First-principles data

Task: estimate the SG4 result for a (11$\bar{2}$0) slab of Ta$_2$WMoC$_4$ (space group P3m1) (slab thickness = 4.4 Å).
Answer: density of states within about 0.2 eV of the Fermi level 0.597 states/eV per atom

Q: What does DFT (PBEsol) give for a (11$\bar{2}$0) slab of PbGeTeO$_6$ (space group P312) (slab thickness = 10.2 Å)?
A: The calculated band gap is 2.30 eV.